Calculated properties

According to r2SCAN with semicore states, an O atom (bonded to 1 In, 1 Ga and 2 Zn at 1.91 to 2.24 Å) in low-density a-InGaZnO4 (ρ = 5.53 g/cm³) (non-defective cell, melt-quench realization 2) (remark: such values missed their lab check; a learned potential made the glass) has a C_Q(¹⁷O) of -1.95 MHz.